C₁₀H₁₅ClN₄O₂S (P1̄) by r²SCAN+rVV10 shifted to the HSE06 gap -> index of refraction at 31° to the a-axis for a wavelength of 589 nm 1.62, refractive index at 589 nm for light polarized at 24° to b 2.00, 589 nm refractive index for polarization 47° off the c-axis 2.32
HfFe3Zn9 (C2/m) by r2SCAN -> mean Bader basin volume V_Bader of Hf 15.9 Å^3, mean Bader basin volume V_Bader of Fe 13.0 Å^3, mean Bader basin volume V_Bader of Zn 14.3 Å^3
BeCs₂O₂ (P2₁/c) by HSE06 -> calculated Eg 4.13 eV
Co₇Fe (Cmmm) by r2SCAN -> density of states at the Fermi energy 0.56 per eV per atom
Ag₄SbTe (P4/mmm) by r2SCAN -> closest Ag–Sb contact distance 2.84 Å, closest Ag–Te contact distance 2.93 Å
C₂NOTi₄ (P2/m) by r2SCAN -> Ti 3d orbital occupancy per atom 2.6, centre of gravity of the occupied Ti 3d states with respect to the Fermi energy -3.76 eV, C 2p orbital occupancy per atom 3.4, centre of gravity of the occupied C 2p states with respect to the Fermi energy -3.91 eV, O 2p orbital occupancy per atom 5.0, centre of gravity of the occupied O 2p states with respect to the Fermi energy -6.73 eV
Sr5ZrTi4O15 (P4/mmm) by r²SCAN shifted to the HSE06 gap -> no(589 nm) 2.23, refractive index at 589 nm for light polarized along c 2.25
RbAs2F7 (P1) by r2SCAN -> effective mass of holes at 9° to the a-axis 6.8 m0, hole effective mass at 7° from [011] 15 m0, hole mass 24° off the (010) normal 26 m0